DFT results

r2SCAN gives the gallium–carbon complex (Ga_Al–C_N) in AlN (aluminum nitride) (charge state -1) a mean Bader charge per atom for 3 Al atoms lying 2.3 Å from the defect center of 2.38 e, a mean Bader charge per atom for 3 N atoms lying 2.5 Å from the defect center of -2.23 e, a mean Bader charge per atom for 2 N atoms lying 3.3 Å from the defect center of -2.42 e, a mean Bader charge per atom for 4 Al atoms lying 3.3 Å from the defect center of 2.41 e, a mean Bader charge per atom for 3 N atoms lying 3.9 Å from the defect center of -2.42 e and a Bader charge of one Al atom 3.9 Å from the defect center of 2.42 e.